First-principles data

Within Stillinger-Weber (force field), Cd3ZnTe3S (space group Pmm2) (+2% uniaxial strain along [001], other dimensions held) (remark: without LO-TO splitting) is found to have a highest-frequency Γ mode without LO–TO splitting of 385 cm⁻¹.